- platinum tin oxide PtSn11O24 [#47]: r²SCAN ρ 7.25 g/cm^3, energy relative to competing phases 5 meV per atom, cohesive energy of the solid 4.81 eV atom⁻¹
- calcium magnesium zirconium oxide Ca7MgZr12O32 [#8]: r²SCAN ΔEf -3.53 eV atom⁻¹
- intermetallic Sr2ZnAl3 [#8]: r²SCAN mean formation energy of a set of vacancies 1.37 eV
- BiSb3Te3 [#160]: r2SCAN+rVV10 volume 32.9 Å³ per atom
- M-type lutetium tantalate [#15]: r²SCAN shear modulus G 79 GPa, Young's modulus (Y) 207 GPa
- intermetallic ZrZn3 (10-10) surface [#194]: r²SCAN workfunction 4.34 eV
- intermetallic Ti2Ta3Mo4 (103) surface [#139]: r²SCAN surface energy per unit area 2.71 J/m^2
- InGaO3 II: HSE06 calculated direct band gap 3.49 eV, calculated electronic band gap Eg with SOC included 3.26 eV [measured: InGaO3 (β-Ga2O3 type, C2/m): band gap = 3.3 eV (approximate)]
- Ag8Cu8Zn8Sn7TcSe32 [#5]: r2SCAN+rVV10 ΔEf -0.40 eV atom⁻¹
- La16MnO16Se3S8 [#42]: r²SCAN compression modulus 84 GPa
- palladium silver antimonide Pd5Ag2Sb [#139], (112) slab: r²SCAN surface energy per unit area 1.31 J/m^2
- 6H-strontium manganite [#194]: r2SCAN+U ρ 5.56 g/cm^3, energy relative to competing phases 7 meV per atom